r2SCAN+rVV10 predicts that CsRbTiS3 (C2/m) has a first-neighbor distance r(Ti–S) of 2.20 angstrom, a first-neighbor distance r(Rb–S) of 3.30 angstrom and a first-neighbor distance r(Cs–S) of 3.52 angstrom. r2SCAN meta-GGA predicts that hexagonal intermetallic Y2Co3Al14 (P6_3/mmc) has a shear modulus of elasticity of 81.1 GPa, a Young's modulus of elasticity of 198 GPa, a Poisson's ratio ν of 0.22, a density ρ of 4.12 g/cm3, a bulk modulus of 117 GPa and a universal anisotropy index A^U of 0.06. r2SCAN meta-GGA gives monoclinic intermetallic Sr2Ag3Sn2 (C2/m) a stiffness matrix element C44 of 29.6 GPa, a stiffness matrix element C55 of 19.4 GPa, a stiffness matrix element C66 of 25.7 GPa, a stiffness matrix element C15 of 0.2 GPa, a stiffness matrix element C25 of -3.8 GPa and a stiffness matrix element C35 of -3.3 GPa. r2SCAN+U shifted to the HSE06 gap predicts that RaV2(P2O7)2 (P-1) has a 589 nm refractive index along an indicatrix axis inclined at 28° to b of 1.65, a n at 589 nm along the indicatrix axis 25° from the crystallographic c axis of 1.67 and a n(589 nm) at 24° from the a axis of 1.70. r2SCAN meta-GGA predicts that tetragonal barium zinc gallium silicide (Ba2ZnGa4Si3) (P-4m2) has an unsigned quadrupole coupling constant (QCC) of Zn of 11.1 MHz and a max. NQR freq. (Zn) of 3.34 MHz. r2SCAN shifted to the HSE06 gap predicts that SrAgF5 (C2/c) has a n_∞ of 1.97, an optical permittivity ε_opt of 3.88, a 589 nm refractive index of 3.08, a long-wavelength Δn of 0.725, a refractive-index anisotropy at 589 nm of 2.798 and an E_onset (direct absorption, α = 1/μm) of 2.02 eV. r2SCAN+rVV10 predicts that monoclinic yttrium silver telluride (Y6AgTe5) (C2/m) has a CIE 1976 lightness of 60, a redness (a*) of 8, a CIE b* of 10 and a C*_ab of 13. HSE06 hybrid DFT gives C3H16N6O2S3 (C2/c) a computed direct band gap of 4.91 eV and a computed E_g^SOC of 4.85 eV.